First-principles data

crystal; symmetry; system; theory; result
α-Ga2O3; R-3c; -; r2SCAN; "distance from Ga to O (the 3 nearest O) 1.93 Å; stretching force constant between Ga and O (the 3 nearest O) 6.8 eV/Å²; distance from Ga to O (the 4th to 6th nearest O) 2.07 Å; stretching force constant between Ga and O (the 4th to 6th nearest O) 1.5 eV/Å²"
bixbyite indium(III) oxide; -; Ga_In center, +2 charge state, on the S6 indium site; HSE06; "distance from Ga to O (the 2 nearest O) 1.87 Å; distance from Ga to O (the 3rd nearest O) 1.89 Å; distance from Ga to O (the 4th nearest O) 2.09 Å; distance from Ga to O (the 5th nearest O) 2.13 Å; distance from Ga to O (the 6th nearest O) 2.46 Å"
m-zirconium dioxide; -; Ga_Zr center, charge state -1; HSE06; "distance from Ga to O (the 4th nearest O) 2.06 Å; stretching force constant between Ga and O (the 4th nearest O) 0.2 eV/Å²; distance from Ga to O (the 5th nearest O) 2.12 Å; stretching force constant between Ga and O (the 5th nearest O) -0.5 eV/Å²; distance from Ga to O (the 6th nearest O) 2.24 Å; stretching force constant between Ga and O (the 6th nearest O) -2.6 eV/Å²"